When the reaction C8H17S* → C8H16 + SH* at a full inhibitor layer of 1-octanethiol (bound by OctSH → C8H17S* + ½ H2; 5.6 per nm²) on bare (100) face of TiN (1.78 nm² supercell) is calculated with transition-state theory on rev-vdW-DF2//r²SCAN+rVV10 (remark: r2SCAN+rVV10 missed its lab check on layers' densities and losses; with estimated vibrations), the log₁₀ of the net reaction rate per surface site (s⁻¹) at 150 °C, side reactions ignored is -20.3, the log₁₀ of the net reaction rate per surface site (s⁻¹) at 250 °C, side reactions ignored is -13.8, the log₁₀ of the net reaction rate per surface site (s⁻¹) at 350 °C, side reactions ignored is -9.4 and the log₁₀ of the net reaction rate per surface site (s⁻¹) at 450 °C, side reactions ignored is -6.2. We ran transition-state theory on rev-vdW-DF2//r²SCAN+rVV10 on the reaction [C8H17O3P]H* + MoCl5 → [C8H17O3P]MoCl4* + HCl at a full inhibitor layer of octylphosphonic acid (bound by OctPO3H2 + OH* → PC8H18O3* + H2O; 4.1 per nm²) on amorphous SiO2 with 4.1 OH per nm² (1.45 nm² cell, gas at 10 Pa) (remark: not checked against measurements; a higher saddle may lie on the way; no saddle was found; one patch of a glass that a learned potential made; the products lie above the transition state; the slab has a lower form; with estimated vibrations) and found that its log₁₀ of the net reaction rate per surface site (s⁻¹) at 250 °C, side reactions ignored is -11.7, its log₁₀ of the net reaction rate per surface site (s⁻¹) at 400 °C, side reactions ignored is -9.1 and its log₁₀ of the net reaction rate per surface site (s⁻¹) at 550 °C, side reactions ignored is -7.5.